HSE06-D3(BJ)//r2SCAN+rVV10 run on m-ZrO₂(1̄11), clean surface, etch step SF6(g) → F (on 1 Zr) + F (on 2 Zr) + SF4 (on 1 Zr), where the SF4 is held only through its F, with no bond from its S to the surface (SF6 breaking its S-F bond), surface unit cell of 1.33 nm² (remark: not checked against measurements) finished: overall reaction energy of the same dissociative step from non-interacting reactants to the most stable final state found (which may not be bonded as written) = -2.12 eV
r2SCAN+rVV10 run on bare anatase TiO₂(001) surface, etch step *TiF2 + HF(g) → *TiF2-F + H (on 1 F) (HF splitting its H-F bond; once the site has reacted with 2 HF), surface unit cell of 1.28 nm² (remark: not checked against measurements; an adsorbed atom ends beneath the surface; other bonds change too; the surface is metastable, as it has a lower form) finished: overall reaction energy of the same dissociative step from non-interacting reactants to the most stable final state found (which may not be bonded as written) = -0.70 eV